Computed values

Within PBE, the neutral germanium vacancy (V_Ge) (site 2 of 6) in trigonal Ge₃C (space group #156) (Ge-rich limit, 32-atom supercell) is found to have an energy of formation of -0.14 eV.